First-principles data

[r2SCAN] Ni3Sn (P63/mmc): width of hyperbolic range = 0.00 eV, mean interband ε2 from 800 to 2500 nm = 44
[r2SCAN] Mg2Ni3Zn (R-3m): permittivity at 633 nm (ε1) = -13, permittivity at 633 nm (ε2) = 15
[r2SCAN+U] Ba4MnRuO8 (No. 65): distance to the next valence band of its spin = 0.62 eV
[r2SCAN] Ti8NiCu3 (No. 123): volume = 15 Å³ per atom
[r2SCAN] CsGaGeO4 (P63): electron density of states mass = 0.39 m_e, effective density of conduction states at 300 K = 6.2e+18 per cm³, distance to the next conduction band = 1.68 eV, hole mass = 6.9 m_e, hole density of states mass = 18 m_e, effective density of valence states at 300 K = 2e+21 per cm³
[r2SCAN] Li6SeO6 (No. 148): distance to the next valence band = 0.01 eV
[r2SCAN+rVV10] Eu2AsI (No. 166): sizes of spin moments (with spin-orbit coupling, Eu) = 6.80 μB, net spin moment (with spin-orbit coupling) = 13.96 μB per formula unit
[r2SCAN] Ca2InSi (P21/m): volume = 28 Å³ per atom
[r2SCAN] Nb3Mo2Mn (Cmmm): states at the Fermi level per eV per atom of its element (Nb 4d) = 0.51, states at the Fermi level per eV per atom of its element (Mo 4d) = 0.47, states at the Fermi level per eV per atom of its element (Mn 3d) = 0.77
[r2SCAN] Fe2Al3Si (No. 227): field gradient Vzz (Si) = -5.72 ×10²¹ V/m², field gradient's asymmetry (Si) = 0.00
[r2SCAN] CoIrAl2 (No. 123): shear modulus = 138 GPa, Young's modulus = 341 GPa, Poisson ratio = 0.24, density = 10.2 g/cm³, hydrostatic bulk modulus = 216 GPa, universal anisotropy index = 0.04
[r2SCAN+rVV10] stannite Cu2ZnSiTe4: elastic constant (C11) = 83.5 GPa, elastic constant (C12) = 47.3 GPa, elastic constant (C13) = 48.4 GPa, elastic constant (C33) = 83.3 GPa, elastic constant (C44) = 38.3 GPa, elastic constant (C66) = 37.2 GPa
[r2SCAN] ScTiN2 (No. 123): absorption of a small sphere in water (400 to 700 nm) = 17 μm²/μm³, absorption of a small sphere in water (700 to 1350 nm) = 24 μm²/μm³
[r2SCAN] NbNi6Ga (No. 123): nearest neighbours (Ni–Ga) = 2.51 Å, nearest neighbours (Ni–Ni) = 2.51 Å, nearest neighbours (Nb–Ni) = 2.55 Å
[r2SCAN] ScTi2Ru (No. 71): states at the Fermi level per eV per atom of its element (Sc 3d) = 0.35, states at the Fermi level per eV per atom of its element (Ti 3d) = 0.86, states at the Fermi level per eV per atom of its element (Ru 4d) = 0.15
[r2SCAN] ScNi2RuC (No. 123): shear modulus = 75.0 GPa, Young's modulus = 202 GPa, Poisson ratio = 0.34, density = 7.63 g/cm³, hydrostatic bulk modulus = 214 GPa, universal anisotropy index = 0.97
[r2SCAN] Sr2La4Mg2RuO12 (I4/mmm): spin polarisation of current = -100 %
[r2SCAN+rVV10] Ba4IrAuI2 (No. 10), 193Ir Mössbauer spectroscopy: isomer shift against Ir metal (Ir) = 3.00 mm/s
[r2SCAN] Ba2PdPtO6 (No. 164): mean Bader charge (Ba) = 1.65 e, mean Bader charge (Pd) = 1.35 e, mean Bader charge (Pt) = 1.45 e, mean Bader charge (O) = -1.02 e
[r2SCAN] Cd4SiS6 (Cc): electrons per atom (filled shells, Cd 4d) = 10, band centre from the valence band top (filled shells, Cd 4d) = -7.53 eV, electrons per atom (filled shells, Si 3p) = 2.2, electrons per atom (filled shells, S 3p) = 5.0, band centre from the valence band top (filled shells, S 3p) = -2.01 eV
[r2SCAN] W5Mo6Al (Immm): colour CIELAB (L*) = 80, colour CIELAB (a*) = 1, colour CIELAB (b*) = 3, colour CIELAB (C*) = 3
[r2SCAN+rVV10] GeOCl2 (No. 52): energy of formation = -1.4 eV per atom
[r2SCAN] Dy2Pd2Pb (No. 127): permittivity at 633 nm (ε1) = 0.22, permittivity at 633 nm (ε2) = 18
[r2SCAN] ZrTaNb (No. 107): colour CIELAB (L*) = 79, colour CIELAB (a*) = 3, colour CIELAB (b*) = 7, colour CIELAB (C*) = 8